Simulation summary

MACE-MPA-0+D3(BJ) (machine-learned potential) gives the neutral O vacancy (V(O)) (next to 1 Sn and 1 Ti) in Ba3SnTi2O9 (space group Cmm2, #35) (30-site supercell, all Δμ = 0 relative to the elemental phases) a formation energy of 4.28 eV.
LDA gives a neutral Ga vacancy (next to 1 N) in Ga2NP (space group P3m1) (36-atom cell, from the pure elements) (remark: doubtful: it includes the strain energy of another functional's geometry) a formation energy of 2.88 eV.
PW91 predicts that the neutral O vacancy (V(O)) in CsInO2 (space group P6_3/mmc, #194) (32-site supercell, all Δμ = 0 relative to the elemental phases) (remark: doubtful: it includes the strain energy of another functional's geometry) has a formation energy of 4.36 eV.
LDA predicts that neutral interstitial Se (Se(i)) in NaBiSe2 (space group R3m, #160) (32-site supercell, all Δμ = 0 relative to the elemental phases) (remark: doubtful: it includes the strain energy of another functional's geometry) has a formation energy of 1.55 eV.
PBEsol predicts that the neutral Ti vacancy (V(Ti)) (site 1 of 2) in ordered Hf0.25Ti0.75N (space group R-3m, #166) (32-site supercell, all Δμ = 0 relative to the elemental phases) has a formation energy of 3.99 eV.
MACE-MPA-0 (machine-learned potential) predicts that a neutral C vacancy in CrCS (space group Pmn21) (24-atom cell, from the pure elements) (remark: doubtful: it relaxed to a cell whose proportions differ from the given one's by over 8%) has a formation energy of -1.00 eV.
PBE predicts that neutral interstitial Ga (Ga(i)) in Ga2S2Te (space group I4_1md, #109) (30-site supercell, all Δμ = 0 relative to the elemental phases) has a formation energy of 1.71 eV.
PBE gives the neutral H vacancy (V(H)) in HAlSe2 (space group Pnma, #62) (32-site supercell, all Δμ = 0 relative to the elemental phases) (remark: doubtful: it includes the strain energy of another functional's geometry) a formation energy of 0.81 eV.